{"formula": "an intermediate of the gas-phase silylation IrCl(CO)3 + SiHCl3 → Ir(SiCl3)(CO)3 + HCl", "case": "singlet, whose only reacting bonds are the old Ir-Cl and the new Ir-Si", "xc": "ωB97X-D3(BJ)", "d(Ir–Cl) for the bond broken by the reaction [Å]": 2.43, "Ir–Cl Mayer BO (bond cleaved in the reaction)": 0.65, "d(H–Si) for the bond broken by the reaction [Å]": 2.70, "H–Si Mayer BO (bond cleaved in the reaction)": 0.05, "r(Ir–Si) for the bond made in the reaction [Å]": 2.34, "Mayer bond order (MBO) of the Ir–Si bond created during the reaction": 0.80}